First-principles data

HISS run on baddeleyite-type HfO2, Y substituting for Hf (Y(Hf)), spin-polarized, total moment 1 μB at charge state 0 and 0 μB at charge state -1 (remark: the same atoms are lower as another defect; the host also self-traps holes; such values missed their lab check) finished: vertical hole photoionization energy of the defect in charge state 0 = 2.48 eV